First-principles data

With vdW-DF2, we obtain for NiCp2 adsorbed on bare Ru(0001) (coverage 0.99 per nm², intact) (remark: partly dissociated, with a bond stretched by over 18%) a shortest bond from adsorbate Ni to surface Ru of 2.43 angstrom.